A (100)-oriented surface of InGa4As4Sb (space group Imm2) (film 4.1 angstroms in thickness) was studied in r2SCAN meta-GGA, where its CBM depth below vacuum equals 3.83 eV. Within DFT (PBEsol), the (110) surface of TlInF3 (space group C2/m) (16.7 Å film) is found to have a CBM depth below vacuum of 3.61 eV.